First-principles data

Calculations on BaFe(CO3)2 (P-1) with HSE06 hybrid DFT yield a calculated smallest direct band-gap energy Eg,dir of 3.98 eV.

With HSE06 hybrid DFT, we obtain for Ba2MgP2 (No. 72) a calculated smallest direct band-gap energy Eg,dir of 1.26 eV and a calculated Eg^SOC of 1.26 eV.

Calculations on Au3SbS3 (No. 161) with r2SCAN meta-GGA yield a calculated smallest direct band-gap energy Eg,dir of 1.82 eV and a calculated Eg^SOC of 1.45 eV.

Calculations on MgAl2SiN4 (I-42m) with HSE06 hybrid DFT yield a calculated smallest direct band-gap energy Eg,dir of 4.69 eV and a calculated Eg^SOC of 4.48 eV.

Calculations on CsCaAsS4 (No. 11) with HSE06 hybrid DFT yield a calculated smallest direct band-gap energy Eg,dir of 3.19 eV and a calculated Eg^SOC of 3.10 eV.

With HSE06 hybrid DFT, we obtain for kesterite Ag2ZnSnTe4 a calculated smallest direct band-gap energy Eg,dir of 0.88 eV, a calculated Eg^SOC of 0.65 eV and a calculated minimum direct band gap with spin-orbit coupling of 0.65 eV.

Calculations on K2LaPuS4 (No. 10) with HSE06 hybrid DFT yield a calculated smallest direct band-gap energy Eg,dir of 2.28 eV.

Calculations on LiBaAlP2 (No. 12) with r2SCAN meta-GGA yield a calculated smallest direct band-gap energy Eg,dir of 1.18 eV.

With r2SCAN meta-GGA, we obtain for La3SmN4 (P2/c) (remark: 4f levels left out) a calculated smallest direct band-gap energy Eg,dir of 0.40 eV.

Calculations on ZnPaF6 (No. 225) with HSE06 hybrid DFT yield a calculated smallest direct band-gap energy Eg,dir of 3.56 eV.

With HSE06 hybrid DFT, we obtain for CsBiMgF6 (No. 74) a calculated smallest direct band-gap energy Eg,dir of 5.56 eV, a calculated Eg^SOC of 4.76 eV and a calculated minimum direct band gap with spin-orbit coupling of 4.76 eV.

Calculations on C18H15Cl3PSb (No. 2) with HSE06 hybrid DFT yield a calculated smallest direct band-gap energy Eg,dir of 3.76 eV, a calculated Eg^SOC of 3.66 eV and a calculated minimum direct band gap with spin-orbit coupling of 3.72 eV.